Calculated properties

We ran PBE on MgMnS2 (P-4m2, no. 115) and found that its shear modulus (Hill average) is 18.60 GPa, its Young's modulus (Hill average) is 50.19 GPa, its highest zone-centre vibration of the computed cell is 338.4 cm⁻¹, its largest spin moment on one atom is 3.935 μB, its Poisson's ratio (Hill average) is 0.349 and its longitudinal speed of sound in a polycrystal is 5.439 km/s. When Pb5S4Se (C2/m) is calculated with SevenNet-l3i5 (machine-learned potential), the formation energy is -0.55 eV per atom. We ran PBEsol on Mg6S4TeSe (R3, no. 146) and found that its density is 2.700 g/cm³, its mean distance to the nearest neighbour is 2.481 Å, its lattice constant a is 7.178 Å, its lattice constant c is 19.87 Å and its mean distance from the Mg site to its 4 nearest neighbours is 2.527 Å. We ran PET-OMAD-S (machine-learned potential) on TiTa2NbRu4 (Cmmm, no. 65) and found that its volume is 15.1 Å³ per atom. When NaAuC2N2 (R-3, no. 148) is calculated with optB88-vdW, the calculated smallest direct gap is 1.506 eV. We ran SCAN on Al2AsP (P-4m2) and found that its volume is 21.6 Å³ per atom. We ran LDA on Mn2InB2 (Cmmm, no. 65) and found that its density of states within about 0.2 eV of the Fermi level is 0.736 states/eV per atom. We ran PBE+D3(BJ) on VSnS4 (P3m1, no. 156) (-1% biaxial strain in the (0001) plane) and found that its strain normal to the (0001) plane is 0.606 %. We ran PBE+U on Li3Cr2Fe2O8 (C2/m, no. 12) and found that its lattice constant a is 10.26 Å, its lattice constant b is 5.972 Å, its lattice constant c is 5.940 Å and its β of the conventional cell is 125.1 °. We ran PBEsol on ZrMn2 Laves phase (spins alternating (11-20) planes) and found that its net magnetic moment is 0.00 μB per atom. We ran PW91 on Co3Pt2Ni3 (P-4m2, no. 115) (+2% biaxial strain in the (001) plane) and found that its net magnetic moment is 1.04 μB per atom. We ran PET-MAD-S 1.6 (machine-learned potential) on W7Re (P-4m2, no. 115) and found that its volume is 16.0 Å³ per atom.